DFT results

At the DFT (LDA) level, CoSbS (P213) (remark: doubtful: it includes the strain energy of another functional's geometry) shows a formation energy from the elements of -0.5 eV per atom.
At the AM05 level, YScGa4N6 (yttrium scandium gallium nitride) (Cm) (remark: doubtful: it includes the strain energy of another functional's geometry) shows a formation energy from the elements of -1.0 eV per atom.
At the DFT-PBEsol level, TiWN (titanium tungsten nitride) (P3m1) (remark: doubtful: it includes the strain energy of another functional's geometry) shows a formation energy from the elements of -0.9 eV per atom.
According to PET-OMat-S (machine-learned potential), ordered Si0.25Ge0.75 (P3m1) has a formation energy from the elements of 0.0 eV per atom.
According to DFT-PBEsol, In2C3N6 (R-3c) has a formation energy from the elements of 0.0 eV per atom.
At the DFT (LDA) level, ordered In0.8Ga0.2P0.2As0.8 (I-4m2) (remark: doubtful: it includes the strain energy of another functional's geometry) shows a formation energy from the elements of -0.2 eV per atom.
According to PBE+D3(BJ), a sheet of Y2BNBr2 (Cm) (1-layer) has a formation energy from the elements of -1.5 eV per atom.
At the DFT-PBE level, β-GaAlO3 (remark: doubtful: it includes the strain energy of another functional's geometry) shows a formation energy from the elements of -2.3 eV per atom.
At the r²SCAN+D3(BJ) level, a sheet of Ga3Te2Se (Cm) (1-layer) (remark: doubtful: it includes the strain energy of another functional's geometry) shows a formation energy from the elements of -0.4 eV per atom.
At the DFT-PBEsol level, Li9Bi2Sb (lithium bismuth antimonide) (Immm) shows a formation energy from the elements of -0.6 eV per atom.
At the PET-MAD-S 1.6 (machine-learned potential) level, ordered W0.25Mo0.75Se0.5Te1.5 (Pm) (remark: doubtful: it includes the strain energy of another functional's geometry) shows a formation energy from the elements of -0.3 eV per atom.
According to PET-OMAD-S (machine-learned potential), SrAl2Si2 (strontium aluminum silicide) (P-3m1) has a formation energy from the elements of -0.3 eV per atom.
At the DFT-r2SCAN level, Ag2InGaSe4 (I-4) shows a formation energy from the elements of -0.5 eV per atom.
According to rev-vdW-DF2, a sheet of SnHfO3 (R-3) (1 layer) has a formation energy from the elements of -2.7 eV per atom.
At the optB88-vdW level, a sheet of ordered TiCl1.5Br1.5 (R3) (1-layer) (remark: doubtful: it includes the strain energy of another functional's geometry) shows a formation energy from the elements of -1.7 eV per atom.
According to PBE+D3(BJ), ordered Hf0.5Zr0.5NCl (R3m) has a formation energy from the elements of -2.0 eV per atom.
According to rSCAN, ordered SrZr0.5Ti0.5O3 (P4mm) (remark: doubtful: it includes the strain energy of another functional's geometry) has a formation energy from the elements of -3.5 eV per atom.
At the DFT-PBE level, ordered HfSn0.5Si0.5O4 (P-1) shows a formation energy from the elements of -2.6 eV per atom.
According to DFT-PBE, NaGeN (P63mc) has a formation energy from the elements of -0.1 eV per atom.
According to PET-OMAD-S (machine-learned potential), AlGa2N3 (aluminum gallium nitride) (P-3m1) has a formation energy from the elements of -0.6 eV per atom.
According to PBE+D3(BJ), Sr6AlInN6 (P-6) (remark: doubtful: it includes the strain energy of another functional's geometry) has a formation energy from the elements of -0.7 eV per atom.
According to SevenNet-0 (machine-learned potential), GeSi4C (Imm2) (remark: doubtful: it relaxed to a cell whose proportions differ from the given one's by over 8%) has a formation energy from the elements of 0.2 eV per atom.
At the revPBE level, Sr4Nb2TiPbO12 (P4/mmm) (remark: doubtful: it includes the strain energy of another functional's geometry) shows a formation energy from the elements of -2.5 eV per atom.
According to MACE-MPA-0 (machine-learned potential), Y2FeCo3B4 (yttrium iron cobalt boride) (C222) has a formation energy from the elements of -0.5 eV per atom.